First-principles data

r²SCAN predicts that neutral antisite magnesium on the aluminum sublattice (Mg_Al) in Al1 B8 Mg3 (P6/mmm) (48-atom supercell, referenced to the pure elements) has a formation enthalpy of 0.03 eV.
r²SCAN predicts that Cs4 Ge3 Pb1 Sb4 (Cm) has a mean atomic volume of 38.4 Å3/atom.